Simulation summary

| compound | symmetry | system | method | result |
|---|---|---|---|---|
| CsNiO2 | C2221, no. 20 | temperature: 300 | Boltzmann equation in PET-OMat, on a structure that the potential relaxed and DFT didn't | mean relative phonon linewidth at room temperature (BTE, machine-learning potential) 30.45 % |
| normal spinel magnesium orthotitanate | - | - | r2SCAN+U | G 88 GPa; elastic modulus (E) 225 GPa |